DFT results

1. α-cristobalite SiO2(101) with a single-silanol density of 4.9 nm⁻², band of the Si-O stretch of OH bonded to Si (mixed with the motion of the slab's own bonds; 2 modes per cell) at the reacting site before the step O-HfBr3* + H → O-HfBr2* + HBr (earlier: HfBr4 binds at O-H and loses Br as HBr), cell covering 1.6 square nanometres: PBEsol (remark: not checked against measurements; rough, from few k-points) in-plane IR intensity per cell (x + y) 78 km/mol
2. rutile GeO2 in No. 136, Rh on the Ge site (Rh_Ge), spin state with total moment 2 μB for defect charge +1 and 1 μB for defect charge 0: DD-r²SCAN + one-dimensional multiphonon theory with HSE06 coupling (remark: other routes probably dominate; such values missed their lab check badly, and real capture can be far faster) direct nonradiative multiphonon hole capture cross section at T = 300 K, initial charge state 0 2e-20 cm²
3. [La(C2O4)(OH)(H2O)5] species in an aqueous medium, distorted dodecahedral, singlet, ligand bound by 2 carboxyl O; ligand, in any protonation state: oxalate: B3LYP-D4/C-PCM with no outer waters La–O(carboxy) bond length, shortest 2.518 Å, longest La–O(carboxyl) bond length 2.524 Å, La–OH distance 2.408 Å, length of the shortest La–OH₂ bond 2.650 Å, largest La–Ow bond distance 2.874 Å
4. the reactant complex of the gas-phase ligand exchange SnCl2 + SiH2Cl2 → SnHCl + SiHCl3, singlet: ωB97X-D3(BJ) entropy with respect to the infinitely separated reactants (298 K, 1 bar) -146.8 J/(mol K), length of the additional Sn-Cl bond between the two reactants 3.03 Å, MBO of the extra Sn–Cl bond between the two reactants 0.20, sum of Hirshfeld atomic charges Σq over the fragment from reactant 1 -0.07 e